DFT results

## CsNa2CuS2 [#139], (100) surface plane, d_slab = 9.9 Å
HSE06 results
electron affinity: 1.9 eV

## In2GaSe3 [#12], substitutional lead impurity at the gallium site (PbGa), site fraction 1/6
TASK results
calculated largest energy gap near the Fermi level: 0.821 eV
calculated HOMO-LUMO gap: 0.000 eV